At the vdW-DF2 level, the (010) surface of Ag7Zn2Ga2 (Imm2) (11.7 Å film) shows a vacuum work function of 4.56 eV.

According to r2SCAN+rVV10, a (010) slab of Mo3Ag (Cmmm, No. 65) (6.5 Å film) has a vacuum work function of 4.69 eV.

At the hybrid DFT (HSE06) level, a (101) slab of Zr4CoGa (P4/mcc, No. 124) (8.3 Å film) shows a vacuum work function of 3.58 eV.

According to DFT (LDA), a (111) film of CmPd3 (about 7 Å thick) (remark: not the ground state) has a vacuum work function of 4.35 eV.

At the mBEEF level, a (100) slab of ScGeO (P4/nmm, No. 129) (9.2 Å film) shows a vacuum work function of 3.75 eV.

At the hybrid DFT (HSE06) level, a (101) slab of V2Co2Zn (P4/mbm, No. 127) (9.9 Å film) shows a vacuum work function of 3.94 eV.

At the optB86b-vdW level, a (100) slab of Ti2RhSi2 (P4/mbm, No. 127) (6.1 Å film) shows a vacuum work function of 4.31 eV.

According to hybrid DFT (HSE06), a (110) slab of CrIrGa2 (Fm-3m, No. 225) (4.3 Å film) has a vacuum work function of 4.71 eV.

At the DFT (r2SCAN) level, a (001) slab of CoPtSi2 (P2_1, No. 4) (4.7 Å film) shows a vacuum work function of 4.97 eV.

At the DFT (r2SCAN) level, the (11-20) surface of Zr2CS MAX phase (P63/mmc) (5.1 Å film) shows a vacuum work function of 3.30 eV.

According to HISS, a (10-10) slab of Ca6NiAs2 (P-62m, No. 189) (6.8 Å film) has a vacuum work function of 2.67 eV.

According to DFT (PBEsol), a film with its surfaces parallel to the (010) planes of ScPdAu4 (about 9 Å thick (on the ordered crystal's own axes), with Ag for the outermost Au) has a vacuum work function of 4.46 eV.